Computed values

CNH<sub>2</sub>* dissociation to CNH* + H* at the (321) surface of molybdenum by optB88-vdW//rev-vdW-DF2 (remark: not checked against measurements) => ΔE<sub>r</sub> (each adsorbed species calculated separately) -0.74 eV